Computed values

NpH3 [P-3m1], +1.2% biaxial strain parallel to (0001)
functional: hybrid DFT (HSE06)
remark: doubtful: the result may have an error that comes from the set-up or the analysis
largest spin moment on one atom: 2.833 μB